DFT results

Within r²SCAN, Na₂CuF₄ in P2₁/c is found to have a smallest first-neighbour distance of fluorine of 1.903 Å and a maximum distance from F to its first-shell neighbors of 1.938 Å. C₄H₁₂F₄O₂Se₂Sn₂ in P1̄ (under 2 GPa) was studied in r2SCAN+D3(BJ) (remark: doubtful: two programs disagree under rVV10), where its smallest first-neighbour distance of fluorine equals 2.042 Å. Within GGA-PBEsol, PtF4 in I41md (+1.5% uniaxial strain along [110], other dimensions held) (remark: doubtful: the cell may not be fully relaxed) is found to have a smallest first-neighbour distance of fluorine of 1.867 Å and a maximum distance from F to its first-shell neighbors of 2.047 Å. tetradecafluoropentacene in P2₁/c was studied in HSE06+D3, where its smallest first-neighbour distance of fluorine equals 1.326 Å and its maximum distance from F to its first-shell neighbors equals 1.337 Å. V₂OF₅ in C2 was studied in r²SCAN, where its smallest first-neighbour distance of fluorine equals 1.928 Å and its maximum distance from F to its first-shell neighbors equals 1.964 Å.